Simulation summary

Ti2O (space group P42/mnm), on the lattice of Zr2O by GGA-PBEsol => electronic density of states near the Fermi level (within about 0.2 eV) 0.921 states/eV per atom, arithmetic mean of the Voigt and Reuss shear moduli 30.26 GPa, Young's modulus (Voigt–Reuss–Hill average) 69.86 GPa, elastic modulus C<sub>11</sub> 91.41 GPa, elastic modulus C<sub>12</sub> 46.14 GPa, elastic modulus C<sub>13</sub> -5.42 GPa
Cu<sub>2</sub>Au<sub>3</sub> (space group No. 166), cell parameters taken from Pd<sub>3</sub>Cu<sub>2</sub> by HSE06 hybrid DFT => electronic density of states near the Fermi level (within about 0.2 eV) 0.217 states/eV per atom
YPt7 (space group Fm-3m), on the lattice of ScPt7 by r²SCAN+rVV10 (remark: doubtful) => electronic density of states near the Fermi level (within about 0.2 eV) 0.908 states/eV per atom
RbGeO (space group No. 139) by GGA-PBEsol => electronic density of states near the Fermi level (within about 0.2 eV) 0.179 states/eV per atom
ordered Ge<sub>2.5</sub>Si<sub>0.5</sub>C<sub>2</sub> (space group No. 44), under an applied pressure of 9 GPa by vdW-DF3-opt2 => electronic density of states near the Fermi level (within about 0.2 eV) 0.185 states/eV per atom
Au<sub>2</sub>La<sub>3</sub> (space group No. 139) by OFR2 => electronic density of states near the Fermi level (within about 0.2 eV) 0.932 states/eV per atom
NbMoAl6 (space group P4/mmm) by r2SCAN meta-GGA => electronic density of states near the Fermi level (within about 0.2 eV) 0.417 states/eV per atom, arithmetic mean of the Voigt and Reuss shear moduli 96.61 GPa, Young's modulus (Voigt–Reuss–Hill average) 236.7 GPa, elastic modulus C<sub>11</sub> 225.3 GPa, elastic modulus C<sub>12</sub> 138.3 GPa, elastic modulus C<sub>13</sub> 68.98 GPa
PdAu<sub>5</sub> (space group No. 123) by GGA-PBEsol => electronic density of states near the Fermi level (within about 0.2 eV) 0.338 states/eV per atom, arithmetic mean of the Voigt and Reuss shear moduli 30.04 GPa, Young's modulus (Voigt–Reuss–Hill average) 85.37 GPa, elastic modulus C<sub>11</sub> 215.3 GPa, elastic modulus C<sub>12</sub> 151.6 GPa, elastic modulus C<sub>13</sub> 172.2 GPa